the study of doping limits (r²SCAN, against HSE06's band edges) predicts that CaCd7O8 in P-6m2 has an n-type pinning energy below the CBM of -2.01 eV and a p-type Fermi level limit above Ev of 0.35 eV. the study of doping limits (r²SCAN, against HSE06's band edges) gives Dy2B4O9 in P-1 an n-type pinning energy below the CBM of 2.19 eV. the study of doping limits (r²SCAN, against HSE06's band edges) predicts that rock-salt CdS in Fm-3m has an n-type pinning energy below the CBM of -0.84 eV, a p-type Fermi level limit above Ev of 0.16 eV and a lower of the two doping limits, each measured into the gap from its band edge of -0.84 eV. the study of doping limits (r²SCAN, against HSE06's band edges) predicts that Cu3In2GaSe6 in C2 has an n-type pinning energy below the CBM of -0.01 eV and a p-type Fermi level limit above Ev of -0.18 eV. the study of doping limits (r²SCAN, against HSE06's band edges) gives cubic InAuZr in No. 216 an n-type pinning energy below the CBM of -0.791 eV and a p-type Fermi level limit above Ev of -0.23 eV. the study of doping limits (r²SCAN, against HSE06's band edges) predicts that SnGeSi2 in I-42d has an n-type pinning energy below the CBM of -0.43 eV, a p-type Fermi level limit above Ev of -1.26 eV and a lower of the two doping limits, each measured into the gap from its band edge of -1.26 eV. the study of doping limits (r²SCAN, against HSE06's band edges) gives hexagonal Zn2CuCa2As3 in No. 194 an n-type pinning energy below the CBM of 0.57 eV and a p-type Fermi level limit above Ev of -0.75 eV. the study of doping limits (r²SCAN+rVV10, against HSE06's band edges) predicts that orthorhombic Sc2Te3 (scandium(III) telluride) in No. 70 has an n-type pinning energy below the CBM of -0.63 eV, a p-type Fermi level limit above Ev of -0.33 eV and a lower of the two doping limits, each measured into the gap from its band edge of -0.63 eV. the study of doping limits (r²SCAN+rVV10, against HSE06's band edges) gives zinc-blende ZnPo an n-type pinning energy below the CBM of -0.56 eV and a p-type Fermi level limit above Ev of -0.47 eV. the study of doping limits (r²SCAN, against HSE06's band edges) gives monoclinic zinc tungstate an n-type pinning energy below the CBM of 0.01 eV, a p-type Fermi level limit above Ev of 1.57 eV and a lower of the two doping limits, each measured into the gap from its band edge of 0.01 eV. the study of doping limits (r²SCAN, against HSE06's band edges) predicts that triclinic InZn3AgS5 in No. 1 has an n-type pinning energy below the CBM of 0.62 eV and a p-type Fermi level limit above Ev of 0.73 eV. the study of doping limits (r²SCAN, against HSE06's band edges) predicts that cubic Sc2Ge2O7 (scandium pyrogermanate) in No. 227 has an n-type pinning energy below the CBM of 1.685 eV and a p-type Fermi level limit above Ev of 1.53 eV. the study of doping limits (r²SCAN+rVV10, against HSE06's band edges) predicts that orthorhombic InCaBr3 in No. 63 has an n-type pinning energy below the CBM of 1.75 eV. the study of doping limits (r²SCAN+rVV10, against HSE06's band edges) predicts that monoclinic Ca5Ge2N6 in No. 15 has an n-type pinning energy below the CBM of 0.45 eV. the study of doping limits (r²SCAN, against HSE06's band edges) predicts that CuBS2 in I-42d has an n-type pinning energy below the CBM of 1.49 eV and a p-type Fermi level limit above Ev of -0.72 eV. the study of doping limits (r²SCAN+rVV10, against HSE06's band edges) gives orthorhombic SnCdCu2Te2S2 in No. 42 an n-type pinning energy below the CBM of 0.16 eV, a p-type Fermi level limit above Ev of -0.11 eV and a larger of the n-type and p-type doping limits of 0.16 eV.